Calculated properties

aqueous species Zn(CH₃S)(H₂O)₄⁺, distorted trigonal bipyramidal, singlet, ligand bound by 1 thiol S; ligand, in any protonation state: methanethiolate | B3LYP-D4/C-PCM with no outer waters | bond length from Zn to the ligand's thiol S 2.265 Å | length of the shortest Zn–OH₂ bond 2.101 Å | longest Zn–water bond distance 2.218 Å